| compound | system | functional | remark | result |
|---|---|---|---|---|
| hydroxylated (0001) surface of α-Al2O3 with a bridging OH density of 15.3 nm⁻² | Al atom (in C2H6Al; bonded to 2 C, and to 2 O of the surface) of the adsorbed product of the step O-SiMe3* + AlMe3 → O-AlMe2* + SiMe4 (earlier: SiMe3(NMe2) binds at O-H and loses NMe2 as HNMe2), adsorbed at an areal density of 0.73/nm² | HSE06 ΔSCF on r2SCAN+rVV10 geometries | its lab check passed, but had no case like this; the product may have lower forms | Al 2p3/2 core-level shift with respect to the substrate line -0.25 eV |
| clean NiAl(110) | surface Al atom (bonded to 6 Ni and 2 Al, and to N of the adsorbate; 0.2 Å above the adsorbate-free surface's top heavy atom) beside intact adsorbed MeNH2, adsorbed at an areal density of 1.08/nm² | RPBE ΔSCF on r2SCAN+rVV10 geometries | its lab check passed, but had no case like this | Al 2p3/2 core-level shift with respect to the substrate line 0.31 eV |
| (OH + H)/AlN(10-10) (one Al-OH bond per top Al, one N-H bond per top N) | surface Al atom (bonded to O and 3 N; 1.6 Å below the surface's top heavy atom; one of 6 alike) | PBEsol ΔSCF on r2SCAN+rVV10 geometries | its lab check passed, but had no case like this; the surface is metastable, as it has a lower form | Al 2p3/2 core-level shift with respect to the substrate line 0.16 eV |
| bare RuAl(110) | Al atom (in C2H6Al; bonded to 2 C, and to 2 Ru of the surface) of reacted AlMe2Cl (split into C2H6Al (on Ru) and Cl (on Al and Ru)), coverage 1.00 per nm² | PBEsol ΔSCF on r2SCAN+rVV10 geometries | its lab check passed, but had no case like this; other products may be lower | Al 2p3/2 core-level shift with respect to the substrate line 0.94 eV |
| (101) surface of α-cristobalite SiO2 bearing 2.4 trimethylsiloxy and 2.4 OH groups per square nanometer | Al atom (bonded to 3 Cl, and to O of the surface) of intact adsorbed AlCl3, adsorbed at an areal density of 0.61/nm² | r2SCAN ΔSCF on r2SCAN+rVV10 geometries | not checked against measurements; one of several forms of this termination | Al 2p3/2 core-level shift with respect to Al bound to 3 Cl atoms in gaseous AlCl3 -2.31 eV; Al 2p3/2 CLS in the initial-state approximation, relative to Al bonded to 3 Cl in an isolated AlCl3 molecule -1.37 eV; electronic relaxation part of the aluminum 2p3/2 XPS shift, referenced to Al attached to 3 Cl in AlCl3 vapour -0.94 eV |